Computed values

DFT (r2SCAN) predicts that Ta2RaO6 [P-31m] has a density of 7.78 g/cm3, an energy relative to the most stable decomposition products of -70 meV per atom and an E_coh of 7.07 eV atom⁻¹. Boltzmann equation in PET-OMat, on a structure that the potential relaxed and DFT didn't gives Rb2Pd3Te4 [Fddd] (temperature: 300) an average phonon thermal conductivity at 300 K from Boltzmann transport with an ML potential of 0.28 W/(m·K), a BTE-calculated κ_latt in the direction of easiest heat flow at 300 K (ML interatomic potential) of 0.36 W/(m·K), a Boltzmann-transport lattice thermal conductivity κl along the poorest-conducting direction at 300 K from a machine-learned force field of 0.13 W/(m·K), a lattice thermal conductivity anisotropy ratio κ_max/κ_min at 300 K (BTE, machine-learned potential) of 2.75, an orientation-averaged phonon thermal conductivity at 300 K excluding phonon-isotope scattering (BTE with MLIP force constants) of 0.28 W/(m·K) and a mean relative phonon linewidth at 300 K (BTE, machine-learning potential) of 7.0 %. DFT (r2SCAN) predicts that Au7K4Ge2 [R-3m] has a density of 8.14 g/cm3, an energy relative to the most stable decomposition products of -42 meV per atom, an E_coh of 3.08 eV atom⁻¹ and a D(EF) of 0.23 per eV per atom. DFT (r2SCAN) gives Na3Sm2B3O9 [Cm] a highest piezoelectric coupling k² for thickness-shear vibration of 29.8 %, a maximum effective transverse piezoelectric coefficient e31,f of 2.11 C/m² and a maximum piezoelectric energy-harvesting FOM (e31,f)²/(ε_0ε_r) of 19.9 GPa. r²SCAN+rVV10 predicts that Li2SeI6 [C2/m] has a frequency of the lowest Γ-point optical mode of 24 1/cm and a maximum zone-center phonon frequency with LO-TO splitting of 327 1/cm. DFT (r2SCAN) predicts that NaCl-type thorium monoarsenide has a theoretical band-gap energy of 0.00 eV. DFT (PBEsol) predicts that AgPd5P [P4/mmm] has an electrical resistivity anisotropy ratio (max/min) of 1.32, a smallest principal value of the phonon-limited resistivity tensor at 300 K of 8.64 micro-ohm cm and an electrical resistivity of a square nanowire 8 nm wide at 300 K of 22.1 micro-ohm cm. r²SCAN with spin-orbit coupling, by independent particles and with the shift to HSE06's gap, where absorption reaches 1 per μm predicts that W3P2Se6F6 [P321] (gap: HSE06, wavelength: 589, thickness: 500) has a photon energy at α = 1 × 10⁴ cm⁻¹ including spin-orbit coupling (SOC) of 1.79 eV. r²SCAN+rVV10 gives Ir2RbP2 [I4/mmm] a formation enthalpy of -0.72 eV atom⁻¹. DFT (r2SCAN) gives Hf5Te4 [I4/m] a volume per atom of 24.2 Å^3/atom. DFT (r2SCAN) gives ZnLa2O4 [I4/mmm] a theoretical smallest valence-to-conduction band separation at the same k-point of 1.94 eV. DFT (r2SCAN) gives Ni2SnAs [P-6m2] a volume per atom of 15.5 Å^3/atom. DFT (r2SCAN) gives BaNb2O6 (barium metaniobate) [P4] a maximum longitudinal piezoelectric constant e33 of 4.98 C/m², a maximum longitudinal piezoelectric strain coefficient of 38.1 pC/N, a maximum piezoelectric voltage constant g33 of 98.2 mV m/N, a maximum shear-mode piezoelectric charge coefficient of 65.0 pC/N, a dh of 20.0 pC/N and a largest squared coupling factor of the longitudinal thickness mode of 42.0 %. vdW-DF3-opt2 gives Pb2TeI2 [P3m1] a magnetic moment of 0.00 μB/atom. DFT (r2SCAN) gives Zr2AsTe [P63/mmc] a minimum plasma frequency over all directions of 2.61 eV, a maximum plasma frequency over all directions of 4.29 eV, a √⟨v_F²⟩ of 5.51 10⁵ m/s, a ρλ figure of merit of 19.0 10⁻¹⁶ Ω m², a resistivity–mean free path product along the most favorable axis of 15.2 10⁻¹⁶ Ω m² and a ρ × λ (worst-case axis) of 37.5 10⁻¹⁶ Ω m². r²SCAN+rVV10 predicts that ZnAgCsTe2 [P21/c] has a formation enthalpy of -0.68 eV atom⁻¹.